| Crystal | Theory | Remark | Reaction enthalpy at 298 K [kJ/mol] |
|---|---|---|---|
| gas-phase ligand-exchange reaction Ti(C2H5)2F2 + Zn(C2H5)2 → Ti(C2H5)3F + Zn(C2H5)F | PW6B95-D3(BJ)//ωB97X-D3(BJ) | not checked against measurements | 104.8 |